Simulation summary

With HISS, we obtain for tungsten on the gallium site with added hydrogen near the interface of a-Al2O3 on a-InGa3Zn2O8 (6.3 Å into the a-InGa3Zn2O8 from interface 1) (remark: one site in one model; includes a wider rearrangement of the stack; an unsure charge correction; the same calculation in HSE06 missed its lab check) an Et − Ev (+4/+3), a-InGa3Zn2O8 of 2.72 eV.
With TASK, we obtain for V_O with H and F added, near the amorphous HfO2/amorphous InGa3Zn2O8 interface (0.7 Å into the a-InGa3Zn2O8 from interface 1) (remark: one site in one model; the glass itself may hold the carrier; the passivant doesn't stay bonded at the defect; the same calculation in HSE06 missed its lab check) an Et − Ev (+2/0), a-InGa3Zn2O8 of 2.56 eV.